Computed values

At the r²SCAN level, TaNbAsP [Pmm2] (-1% biaxial strain in the (001) plane) shows a frequency of the lowest Γ-point optical mode (negative values denote imaginary frequencies) of 71.25 cm⁻¹.
According to PBEsol, trigonal TlCdRhCl6 [P312] (-0.5% biaxial strain in the (10-10) plane) has a frequency of the lowest Γ-point optical mode (negative values denote imaginary frequencies) of 28.44 cm⁻¹.
According to r²SCAN, tetragonal Ga2Te5 [I4/m] has a frequency of the lowest Γ-point optical mode (negative values denote imaginary frequencies) of 65.81 cm⁻¹.
According to rVV10, ICl3 [P-1] (at 6 GPa) has a frequency of the lowest Γ-point optical mode (negative values denote imaginary frequencies) of 60.77 cm⁻¹.
According to HSE06, CdZn3Se3Te [Pmm2] has a frequency of the lowest Γ-point optical mode (negative values denote imaginary frequencies) of 47.42 cm⁻¹.
According to PBEsol, tetragonal NaBa4CuC2O10 [I-42m] (at 6 GPa) has a frequency of the lowest Γ-point optical mode (negative values denote imaginary frequencies) of 27.29 cm⁻¹, a mean clamped-ion dielectric constant of 3.924, a n_avg (long-wavelength limit, mean over directions) of 1.981 and an optical birefringence (extraordinary minus ordinary) of -0.065.
According to PET-OMat-S (machine-learned potential), monoclinic Co2NiAl3 [C2/m] (-4.5% biaxial strain in the (001) plane) has a frequency of the lowest Γ-point optical mode (negative values denote imaginary frequencies) of 149.6 cm⁻¹.
According to rVV10, TiPtS3Se [P3m1] (-1.6% biaxial strain in the (0001) plane) has a frequency of the lowest Γ-point optical mode (negative values denote imaginary frequencies) of 33.53 cm⁻¹.